DFT results

Q: What does r²SCAN+D3(BJ) give for tetragonal C1 S2 Sn2 (space group I4/mmm)?
A: The mean atomic volume is 18.0 Å³/atom.